When MgY2Ag (No. 123) is calculated with OFR2, the calculated electronic band gap is 0.00 eV.

We ran DFT (LDA) on an ultrathin sheet of Sc2BiSbTe6 (remark: doubtful) and found that its ionization potential is 5.99 eV.

We ran HSE06+D3(BJ) on a substitutional Se impurity at the Cl site (2-fold site) in TaOCl2Br (No. 12) (1 in 12) and found that its calculated widest gap in the density of states around EF is 2.202 eV, its calculated electronic gap between occupied and empty levels is 2.202 eV, its net μ_spin per cell is 1 μ_B and its maximum spin magnetic moment on a single atom is 0.684 μ_B.

When the (100) surface of Ni3GeSe4 (No. 121) (13.4 Å film) is calculated with DFT-HSE06, the WF is 5.00 eV.